compound  symmetry  system  theory  remark  result
Al4GeC4  P63mc, no. 186  -  DFT-r2SCAN  -  ΔHf -0.05 eV/atom
MnGe15Te8Se8  P1, no. 1  -  DFT-HSE06  -  calculated energy band gap 0.90 eV
HfAu9  C2/m, no. 12  -  DFT-r2SCAN  -  elastic shear modulus 29 GPa; Young's modulus 82 GPa
Ca3PtSb2  Pnma  interstitial H  r²SCAN+rVV10, against HSE06's band edges  -  formation energy of interstitial H⁺ with the Fermi level at the valence band maximum 1.31 eV
Ba3AlAs3  Cmce, no. 64  (100) facet  DFT-r2SCAN  -  surface energy per unit area 0.40 J m⁻²
AlAsO4  P3121, no. 152  -  r²SCAN0  -  net magnetization 0.00 μB per atom
Mg5ZnO6  C2/m, no. 12  (10-1) facet  G0W0@r²SCAN, with the vacuum from r²SCAN  -  electron affinity χ of the lowest-energy surface from G_0W_0 0.11 eV
Nb4ZnGaC2  P-6m2, no. 187  (0001) facet  RPBE  -  DFT (RPBE) adsorption energy for H* -1.05 eV
Ba2UO3N  Immm, no. 71  -  DFT-r2SCAN  -  net magnetization 0.00 μB per atom
BaWN3  P21/c, no. 14  -  an optimally tuned hybrid with spin-orbit coupling  -  calculated energy band gap 2.25 eV
spinel HgIn2S4  -  (110) facet  r²SCAN+rVV10  may be polar  surface energy per unit area 0.63 J m⁻²
Hf2InGa2  P4/mbm, no. 127  (221) facet  DFT-r2SCAN  -  surface energy per unit area 1.42 J m⁻²